* a-In–Ga–Zn–O with cation ratio In:Ga:Zn = 3:1:1, O atom (neighbours Ga at 1.87 Å (which has 4 O), In at 2.18 Å (5 O), In at 2.26 Å (3 O), In at 2.34 Å (6 O); 2.45 Å from the defect) at an O vacancy (charge 0; the missing O was bonded to 2 In and 1 Ga; nearest metals In at 1.4 Å, Ga at 1.8 Å, In at 2.9 Å, In at 3.3 Å and Zn at 3.5 Å): HSE06 on r²SCAN geometries (remark: such values missed their lab check; a learned potential made the glass; includes a lasting rearrangement of the glass) quadrupole coupling C_Q of ¹⁷O 2.75 MHz, field-gradient asymmetry η 0.66
* low-cristobalite SiO2 (101) facet terminated by single silanols at 4.9/nm², O atom (in C5HCuF6O2; bonded to C and Cu; one of 2 alike) of the adsorbed product of the step O-H* + Cu(hfac)2 → O-Cu(hfac)* + Hhfac, surface coverage 0.61 nm⁻²: r²SCAN ΔSCF on r²SCAN+rVV10 geometries (remark: not checked against measurements; the product may have lower forms) core-level O 1s binding-energy shift (relative to O bonded to 2 H in gaseous H2O) -1.15 eV, initial-state part of the O 1s shift (relative to O bonded to 2 H in gaseous H2O) 2.27 eV, final-state (screening) part of the O 1s shift (relative to O bonded to 2 H in gaseous H2O) -3.42 eV
* t-phase ZrO2 (P42/nmc) with 18.8% Tb (cation-site basis) and 4.69% compensating O vacancies (O-site basis), fully relaxed Zr26Tb6O61 supercell, one special quasi-random structure: LDA (remark: not checked against measurements; the tetragonal cell is distorted, and is tetragonal only on average; nearer to cubic than to tetragonal) mean optical permittivity 5.34
* wurtzite GaN (space group P63mc), Mn on Ga's site next to interstitial Li, charge 0, spin 5/2, about Cs symmetry: PBEsol on HSE06 geometries net spin on all the Ga atoms 0.17 electrons, net spin on all the Li atoms 0.04 electrons, net spin on all the Mn atoms 4.29 electrons, net spin on all the N atoms 0.49 electrons
* bare Mo(110), one impact of a neutral 5 eV Cl atom, incident along the normal, on a line that passes 0.87 Å from Mo at the top and 0.84 Å from Mo 2.1 Å below the top, slab at 0 K, depths below the host's highest atom, negative above it: r²SCAN molecular dynamics (remark: one trajectory, not a mean) depth of the projectile (at 72.8 fs) -2.06 Å, depth of the projectile (at 177 fs) -2.64 Å, depth of the projectile (at 299.5 fs) -2.47 Å, depth of the projectile (at 415.9 fs) -2.68 Å, depth of the projectile (at 612.8 fs) -2.37 Å
* Ge–Ge oxidation by H2O2(aq) in the GeH2(GeH3)-GeH3 cluster model of Ge, extra explicit H2O: 3, etchant: 1 mol/L, mechanism: one-step oxidation: r²SCAN-D4/SMD//B3LYP-D4 (remark: this method missed its lab check; another saddle is lower in this method; ωB97M-V's barriers for Ge and SiGe are far above those from measured etch rates) Gibbs energy barrier at 25 °C (largest rise from the reactants or any minimum reached first) 140.0 kJ/mol, log10 of the Eyring rate per bond in s⁻¹ (25 °C, 1 mol/L of etchant) -11.7
* HfSiO4 layer on the (001) surface of silicon, O atom (bonded to 1 Si at 1.67 Å and 2 Hf at 2.11 to 2.30 Å; 5.2 Å from the defect's centre; 3.2 Å into the amorphous HfSiO4 from the interface) at an O vacancy (charge +2; 2.8 Å into the amorphous HfSiO4 from the interface) in a stack: PBEsol ΔSCF on HSE06 geometries (remark: atoms' shifts narrowly missed their lab check; one small model of the interface; a final state kept from drawing electrons into an empty level) core-level O 1s binding-energy shift (relative to the mean line inside the amorphous HfSiO4 without the defect) 0.92 eV, initial-state part of the O 1s shift (relative to the mean line inside the amorphous HfSiO4 without the defect) 1.16 eV, final-state (screening) part of the O 1s shift (relative to the mean line inside the amorphous HfSiO4 without the defect) -0.24 eV
* amorphous oxide of In and Ga in the atomic ratio 1:2, O atom (bonded to 2 In and 1 Ga; 3.59 Å from the defect) at an O vacancy (charge +2; the missing O was bonded to 2 In and 1 Ga; nearest metals Ga at 2.0 Å, In at 2.1 Å, In at 2.5 Å, In at 3.0 Å and In at 3.2 Å): r²SCAN (remark: not checked against measurements; a learned potential made the glass; without the cell's charged background, about 0.2 eV higher per unit of positive charge; with the core hole its sign may differ) initial-state O 1s binding-energy shift (relative to its element's mean in the defect-free film) -0.05 eV, initial-state O 1s binding-energy shift (relative to the same atom without the defect) 0.09 eV
* amorphous In-Ga-Zn oxide (In:Ga:Zn = 2:1:3), Zn atom (bonded to 4 O; to 5 O without the defect; 2.36 Å from the defect) at an O vacancy holding one H (charge -1; as H on metal; the missing O was bonded to 3 In and 1 Zn; nearest metals In at 2.0 Å, Zn at 2.4 Å, In at 2.4 Å, In at 2.5 Å and Zn at 2.9 Å): r²SCAN (remark: not checked against measurements; a learned potential made the glass; metals trap two of the electrons, and in HSE06 such forms are almost never as stable as charge +1; includes a lasting rearrangement of the glass; without the cell's charged background, about 0.2 eV higher per unit of positive charge; with the core hole its sign may differ) initial-state Zn 1s binding-energy shift (relative to its element's mean in the defect-free film) -0.07 eV, initial-state Zn 1s binding-energy shift (relative to the same atom without the defect) 0.14 eV
* ZrSSe/PtSe2 heterobilayer (ZrSSe on top, ordered Se-Zr-S from the bottom) under interlayer sliding from AbC AcB to AbC BaC stacking, site order bottom to top, uppercase = anion, coherently strained layers: optB86b-vdW (remark: not checked against measurements; sensitive to the choice of valence shells) interlayer binding energy (in AbC BaC stacking) 22.97 meV/Å², sliding barrier (out of AbC BaC stacking) 26.49 meV per unit cell, sliding barrier per area (out of AbC BaC stacking) 2.223 meV/Å², sliding barrier (out of AbC AcB stacking) 9.88 meV per unit cell, peak interlayer shear stress (out of AbC BaC stacking) 451 MPa
* rutile tin dioxide (space group P42/mnm), substitutional Co impurity at the Sn site, charge state 0, 1 unpaired electron, isotropic average: r²SCAN + T-matrix and Boltzmann transport (remark: this method missed its lab check; leaves out scattering by the defect's spin or reorientation) threshold defect concentration (lowering the lattice thermal conductivity at 300 K by 10%) 5.2e+19 cm⁻³, threshold defect concentration (lowering the lattice thermal conductivity at 300 K by 50%) 8.7e+20 cm⁻³
* bare Ta(110), ordered monolayer of the phosphonic acid C7H9O3P (R-PO(OH)2 → RPO3H* + ½ H2, R = benzyl), 4.35 molecules per nm², 2 per cell: optB88-vdW on rev-vdW-DF2 geometries (remark: this kind of calculation missed its lab check; such changes were mostly too negative; noisy by about 0.05 eV) change in work function on coating -2.37 eV